{"compound": "underdense amorphous InGaZnO4 of density 4.75 g/cm³", "system": "In atom (bonded to 5 O; 2.60 Å from the defect) at interstitial H (charge +1; as a hydroxyl; nearest metals In at 2.6 Å, In at 2.6 Å, Zn at 3.7 Å, Zn at 3.7 Å and Zn at 3.8 Å)", "method": "HSE06 on r2SCAN geometries", "remark": "such values missed their lab check, which had only other elements; a learned potential made the glass; the sign means little, as η is near 1", "¹¹⁵In nuclear quadrupole coupling constant (C_Q) [MHz]": -199}